{"formula": "Ru(0001) slab, initially bare, with F surface coverage of 7.9 atoms per square nanometre", "case": "removal of one surface atom as RuF4(g), 0.76 nm² surface cell", "xc": "RPBE//r²SCAN+rVV10", "remark": "not checked against measurements; an upper bound", "removal energy (at the easiest site found, with any ligands taken from the surface) [eV]": 4.81}